Calculated properties

FeNi2O4 in Fd-3m / rSCAN (remark: doubtful: it includes the strain energy of another functional's geometry) / formation energy per atom: -1.0 eV/atom
CaAgP in P-62m, hexagonal / r2SCAN / formation energy per atom: -0.9 eV/atom